{"formula": "V2CrMnSi", "sg": "R3m", "xc": "r2SCAN, Reuss's bound at 300 K", "r2SCAN-calculated K_Reuss at 300 K [GPa]": 142.7}
{"formula": "CuAgP4", "sg": "P21", "xc": "r²SCAN", "theoretical density [g cm⁻³]": 4.70, "signed distance to the hull of all other phases (positive above) [meV per atom]": 24, "energy of cohesion [eV/atom]": 3.48}
{"formula": "NiGeO3", "sg": "R-3", "xc": "r2SCAN+U+rVV10", "cell volume per atom [Å3/atom]": 9.6}
{"formula": "LuGeAsTe4", "sg": "Pnma", "xc": "r²SCAN", "total magnetic moment per atom [Bohr magnetons per atom]": 0.00}